formula  space group  case  method  result
pilsenite (Bi4Te3)  R-3m  Br substituting for Te (6-fold site), 1 in 12  r2SCAN  lattice constant a 4.491 Å; lattice constant c 43.23 Å; mean distance from the doped site to its 6 nearest neighbours 3.326 Å; change in volume per atom 0.015 %
CoMo₃  Pm-3n, no. 223  Pd(Co) center, 1 out of 8  PBEsol  lattice constant a 4.846 Å; mean distance from the doped site to its 12 nearest neighbours 2.758 Å; change in volume per atom 0.950 %